Calculated properties

Within rSCAN, CaSnSb₂O₈ (Cmmm) (remark: doubtful: it includes the strain energy of another functional's geometry) is found to have a formation enthalpy of -2.0 eV atom⁻¹.